Calculated properties

Within RPBE on rescaled r2SCAN geometries, brittle cleavage along a (100) sheet of Pb solutes occupying Mo lattice sites in Mo (molybdenum) [Im3̄m, cubic] (2.52 Pb per nm² or 1 per 4 primitive cells of the plane, neutral cell, cut between atomic planes 1.58 Å apart) (remark: not checked against measurements; may be of another magnetic state) is found to have a change in the work of rigid separation from the pure host value, per lead atom of -3.50 eV, a σ_max of the rigid traction–separation curve (estimated at the r²SCAN peak position) of 29.8 GPa and a peak traction change Δσ_max/σ_max,0 relative to the pure crystal (estimated at the r²SCAN peak opening) of -19.8 %.